First-principles data

compound  symmetry  system  method  remark  E_surf [J m⁻²]
tetragonal SrMgAgSn2  I-4m2  (100) face, 11.5 Å thick  DFT (r2SCAN)  -  0.83
tetragonal TiRh5Ga4  P4/mmm  (101) face, 11.5 Å thick  hybrid DFT (HSE06)  doubtful: it includes the strain energy of another functional's geometry  2.21
hexagonal lead(II) selenide  P6_3/mmc  (10-10) face, 10.9 Å thick  DFT (r2SCAN)  -  0.33
tetragonal Sc2HfIn  P4/mmm  (110) face, 9.2 Å thick  DFT (r2SCAN)  -  1.27
PbBrI  Pnma  (110) surface, 10.0 Å film  PET-MAD-S 1.6+D3(BJ) (machine-learned potential)  -  0.32
orthorhombic InGaSb2  Pmn2_1  (010) face, 18.0 Å thick  hybrid DFT (HSE06)  doubtful: it includes the strain energy of another functional's geometry  0.45
tetragonal Hf2Ru  P4/mmm  (101) face, 12.3 Å thick  optPBE-vdW  doubtful: it includes the strain energy of another functional's geometry  2.33
Pt5AgZn6  Cmmm  (010) surface, 6.0 Å film  DFT (r2SCAN)  -  1.62
tetragonal Fe3Co2Ni3  P4mm  (110) face, 8.6 Å thick  DFT (r2SCAN)  -  2.46
hexagonal Au5Cu  P-62m  (10-10) face, 12.7 Å thick  optB88-vdW  doubtful: it includes the strain energy of another functional's geometry  1.21
Zn2In3  P4/mbm  (101) surface, 12.6 Å film  PET-OMat-S (machine-learned potential)  -  0.32
trigonal Mg2NiO3  P-3m1  (11-20) face, 6.0 Å thick  DFT-PBEsol  -  2.10
monoclinic HfZr5N5  C2/m  (100) face, 9.6 Å thick  PET-OMat-S (machine-learned potential)  -  2.57
Cs2ThI6  P-3m1  (0001) surface, 6.8 Å film  DFT-PBEsol  -  0.04
Ir3Zn  Imm2  (100) surface, 8.2 Å film  DFT (LDA)  doubtful: it includes the strain energy of another functional's geometry  3.49
YNiGa  Pnma  (010) surface, 6.4 Å film  rev-vdW-DF2  doubtful: it includes the strain energy of another functional's geometry  1.61